| Compound | Symmetry | Case | Functional | Remark | Substitution energy E_sub [eV] |
|---|---|---|---|---|---|
| Ge4Si3 | Imm2 | In_Si (site 6 of 6), 1 out of 12 | DFT (LDA) | doubtful: it includes the strain energy of another functional's geometry | 0.70 |
| rhombohedral FrKCl2 | R-3m | Rb-on-K substitution, substitution level 1/7 | DFT-PBEsol | - | -0.01 |
| niobium nickel indium carbide (Nb4NiInC2) | P-6m2 | Co_Ni, 1 out of 4 | DFT-PBEsol | - | 0.23 |
| Ta2AlC MAX phase | P63/mmc | Sn substituting for Al, 1 in 8 | DFT-r2SCAN | - | 0.89 |